Computed values

When a surface O atom (bonded to Si, and to Sb of the adsorbate; 0.3 Å below the adsorbate-free surface's top heavy atom) beside the adsorbed product of the step O-H* + Sb(OEt)3 → O-Sb(OEt)2* + EtOH on α-cristobalite SiO2(101) with 4.9 single silanols per nm² (coverage 0.61 per nm²) is calculated with r²SCAN on r²SCAN+rVV10 geometries (remark: the product may have lower forms; less sure, as electrons probably drifted into a level that the hole pulls down), the Bader charge on O in the core-hole state, including the charge of the hole is -0.85 e.
We ran HSE on substitutional C on the S site (C_{S}) in stibnite Sb2S3 in No. 62 (4c site, 3-fold coordinated by antimony, average site–Sb distance 2.72 Å) and found that its (0/2+) defect level above the top of the valence band is 0.93 eV, its (0/2+) defect level below the bottom of the conduction band is 0.91 eV, its (2−/0) defect level above the top of the valence band is 0.97 eV and its (2−/0) defect level below the bottom of the conduction band is 0.86 eV.
When a Zn atom (neighbours O at 1.99, 2.07, 2.21 and 2.22 Å; H at 1.67 Å; nearest metal Zn at 3.06 Å; 1.67 Å from the defect) at an O vacancy holding one H (charge -1; as H on metal; the missing O was bonded to 2 In, 1 Ga and 1 Zn; nearest metals Ga at 1.8 Å, In at 2.1 Å, In at 2.2 Å, Zn at 2.2 Å and In at 3.5 Å) in amorphous In-Ga-Zn oxide (In:Ga:Zn = 5:1:3) is calculated with r²SCAN ΔSCF (remark: not checked against measurements; a learned potential made the glass; it may ionize in a larger cell; metals trap two of the electrons, and in HSE06 such forms are almost never as stable as charge +1; without the cell's charged background, about 0.2 eV higher per unit of positive charge), the Zn 2p core-level shift (CLS) from the mean Zn binding energy in the pristine film is -0.32 eV.
We ran HSE on Mg on Sc's site next to N on O's site in cubic Sc2O3 in Ia-3 (in its lowest form at each charge) (remark: the supercell may bias an open shell's anisotropy; not checked against measurements) and found that its lower bound over defect orientations of the formation energy change per unit tensile biaxial strain in the (001) plane, charge +3, Fermi level at VBM is -128 meV/%, its max. slope of formation energy vs. (001) biaxial tensile strain across orientational variants of the defect, q = +3, E_F = VBM is -89 meV/%, its strain sensitivity of the defect formation energy under [110] uniaxial tensile stress, signed minimum over orientations (q = +3, Fermi level at VBM) is -81 meV/% and its maximum strain derivative of the defect formation energy over orientations, uniaxial tension along [110], charge state +3, Fermi level at the VBM is -17 meV/%.
We ran r²SCAN on substitutional Rh on the In site (Rh_{In}) in InP (charge +2, atom: P with 1 Rh at 2.27 Å and 3 In at 2.65 Å, 2.3 Å from the defect) and found that its net Bader charge on P in the ground state is -0.50 e and its Bader charge difference Δq of P (defective minus pristine crystal) is 0.32 e.
We ran binary-encounter-Bethe (BEB) theory on G0W0 levels//ωB97X-D3(BJ) on gaseous As(NEt2)2(OH) (name: bis(diethylamino)(hydroxy)arsine) (remark: this method missed its lab check) and found that its maximum total electron ionization cross section σ_max is 34.6 Å².
When gaseous SnMe2(NiPr2) (name: (diisopropylamido)dimethyltin) is calculated with ωB97M-V//ωB97X-D3(BJ) (remark: not checked against measurements), the adiabatic electron affinity is 1.77 eV.
When carbon trapped by the silicon vacancy in hexagonal Pd2Si in No. 189 (the lowest of the inequivalent Si sites, C coordinated by 6 Pd, vacancy formation included, C referenced to diamond, removed Si to the pure element) is calculated with r²SCAN+rVV10 on rescaled r²SCAN geometries (remark: not checked against measurements), the E_sol (no ZPE) is 4.30 eV.
When gaseous Cu(acac)(NMe3) (name: (acetylacetonato)(trimethylamine)copper) is calculated with binary-encounter-Bethe (BEB) theory on Hartree-Fock orbitals with an ωB97M-V threshold (remark: not checked against measurements; its ionization threshold is unsure), the σ_ion (total, electron impact, 50 eV) is 24.2 Å², the σ_ion (total, electron impact, 70 eV) is 26.7 Å², the σ_ion (total, electron impact, 100 eV) is 27.0 Å², the σ_ion (total, electron impact, 200 eV) is 22.9 Å², the σ_ion (total, electron impact, 500 eV) is 14.4 Å² and the σ_ion (total, electron impact, 1000 eV) is 9.00 Å².
When layered hexagonal (held flat) Zn0.67Mg0.33O with Si on 4.17% of the cation sites and compensating vacancies on 4.17% of the cation sites (stress-free, one quasi-random Zn28Mg16Si2O48 cell) is calculated with r²SCAN+rVV10, the effective coordination number (ECN) of Zn is 4.6, the mean Zn bond length is 2.030 Å, the effective coordination number (ECN) of Mg is 4.7, the mean Mg bond length is 2.016 Å, the effective coordination number (ECN) of Si is 4.1 and the mean Si bond length is 1.694 Å.
When aqueous-phase Si–N bond breaking by H3PO4 in silicon nitride modeled by the Si(NH2)3-NH2 cluster (second alternative to the lowest reaction path found, via an associative mechanism, 4 extra explicit waters, c(etchant) = 1 mol/L) is calculated with ωB97M-V/C-PCM//B3LYP-D4 (remark: this method missed its lab check; ωB97M-V's Si-N barriers are far below those from measured etch rates), the Gibbs energy of activation at 25 °C taken as the largest increase from the reactants or any preceding minimum is 56.8 kJ mol⁻¹.
We ran harmonic transition-state theory on optB88-vdW//rev-vdW-DF2 on the reaction of adsorbed Al(CH3)2 with adsorbed RhCl(CO)2 to form adsorbed Al(CH3)2Cl and Rh(CO)2 on Rh(100) (remark: the same calculation in rev-vdW-DF2 missed its lab check on barriers) and found that its common logarithm of the rate constant of the forward reaction in s⁻¹ per site, at 200 °C and unit coverages is 8.0, its common logarithm of the rate constant of the forward reaction in s⁻¹ per site, at 300 °C and unit coverages is 8.6, its common logarithm of the rate constant of the forward reaction in s⁻¹ per site, at 400 °C and unit coverages is 9.1 and its common logarithm of the rate constant of the back reaction in s⁻¹ per site, at 300 °C and unit coverages is 6.8.